compound & case & method & remark & electron affinity [eV] \\
\hline
Sn₂GeCdO₄ & sheet & r2SCAN meta-GGA & doubtful & 3.0 \\
AsSb₃Se₃Te₃ & sheet & DFT-LDA & doubtful & 4.9 \\
CuCl & sheet & DFT (PBEsol) & - & 4.2 \\
SnSe (tin(II) selenide) & sheet, biaxially strained in plane by +1.5% & PW91 & - & 3.7 \\
InI (indium(I) iodide) & sheet & PW91 & - & 2.8 \\
Sc₂Se₂Te & sheet & DFT-LDA & - & 4.9 \\
MnSb2F12 & sheet, +1.5% uniaxial strain in its plane, at right angles to a shortest lattice vector, other dimensions held & DFT (PBEsol) & - & 6.2 \\
GeSe (germanium monoselenide) & sheet, biaxially strained in plane by +1.5% & RPBE & - & 3.3 \\
AlTe (aluminum monotelluride) & sheet & r2SCAN meta-GGA & - & 3.2 \\
BiInSeTe2 & sheet & DFT-LDA & - & 5.2 \\
InTe (indium monotelluride) & sheet, biaxially strained in plane by +1% & HSE03 & - & 4.0 \\
PbSb₂Se₂Te₂ & sheet & r2SCAN meta-GGA & doubtful & 5.5 \\